DFT results

crystal & symmetry & system & observed & functional & remark & mean electron effective mass [electron masses] \\
\hline
rhombohedral HfZnO$_{3}$ & R32, #155 & +2.25% uniaxial strain parallel to [0001] & - & DFT-PBEsol & - & 0.36 \\
rock-salt CaO & - & - & CaO (phase not stated): electron mass = 0.68 m_e (700 to 800 K, polaron, Hall mobility) & revPBE+D3(BJ) & - & 0.57 \\
NaLaSn2O6 & I-42m & - & - & DFT (r2SCAN) & - & 0.33 \\
Tl2CO3 & C2/m & +4.5% biaxial strain in the (010) plane, other dimensions held & - & AM05 & doubtful & 0.56 \\
CaZnO2 & R-3m & - & - & DFT (LDA) & - & 0.32 \\
monoclinic NaBiO$_{2}$ & C2/c, #15 & +0.75% uniaxial strain parallel to [001] & - & DFT-PBE & - & 0.43 \\
tetragonal BaCaW$_{2}$O$_{8}$ & I-4, #82 & - & - & DFT (LDA) & doubtful & 1.86 \\
tetragonal PbSrSn$_{2}$O$_{6}$ & P4/mmm, #123 & - & - & DFT-PBEsol & - & 0.19 \\
monoclinic SnGe$_{3}$Si$_{2}$N$_{8}$ & Pm, #6 & - & - & PBE+D3(BJ) & - & 0.31 \\
monoclinic Cd$_{6}$Hg$_{2}$MgZnTe$_{10}$ & Pm, #6 & biaxial ε$_{∥}$ = -2%, (001) plane & - & DFT-PBE & doubtful: the gap is so narrow that the bands may be inverted & 0.04 \\
Sn3HfTi2O9 & P4mm & - & - & RPBE & - & 1.11 \\
monoclinic As$_{2}$S$_{3}$ & C2/m, #12 & - & - & revPBE+D3(BJ) & - & 0.25 \\
tetragonal WMoO$_{6}$ & P4cc, #103 & - & - & DFT-PBEsol & doubtful & 0.25 \\
orthorhombic MgZrTiO$_{5}$ & Amm2, #38 & shear strain of +4.5% between the [100] and [010] directions & - & DFT-PBEsol & doubtful & 2.90 \\
tetragonal SrCaHf$_{2}$O$_{6}$ & P4/mmm, #123 & - & - & PBE+U & - & 0.50 \\
wurtzite SiC & - & +1.5% biaxial strain parallel to (0001), zero out-of-plane strain & unstrained SiC (phase not stated): electron mass = 0.6 m_e (mean value) & DFT (r2SCAN) & - & 0.35 \\
orthorhombic CsRbAg$_{4}$I$_{6}$ & Amm2, #38 & -1.2% uniaxial strain parallel to [010] & - & DFT-PBEsol & - & 0.25 \\
triclinic SnSiGe$_{2}$O$_{8}$ & P-1, #2 & - & - & BLYP & - & 0.22 \\
monoclinic MgCdZnO$_{3}$ & P2$_{1}$, #4 & biaxial ε$_{∥}$ = -3%, (001) plane & - & DFT-PBEsol & doubtful: it relaxed to a cell whose proportions differ from the given one's by over 8% & 0.20 \\
orthorhombic InAl$_{2}$N$_{3}$ & Cmc2$_{1}$, #36 & -1.5% uniaxial strain parallel to [001] & - & DFT-PBEsol & - & 0.24 \\
orthorhombic Sr$_{2}$OCl$_{2}$ & Cmmm, #65 & keeping the Ba$_{2}$OCl$_{2}$ lattice & - & mBJ & - & 1.05 \\
trigonal Ga$_{2}$AlP$_{2}$As & P3m1, #156 & - & - & DFT (LDA) & - & 0.09 \\
orthorhombic W$_{3}$TeO$_{12}$ & Pmmm, #47 & - & - & DFT-PBEsol & doubtful & 0.70 \\
monoclinic SnSiO$_{4}$ & C2, #5 & biaxial ε$_{∥}$ = -2.4%, (010) plane & - & PBE+D3(BJ) & - & 0.58 \\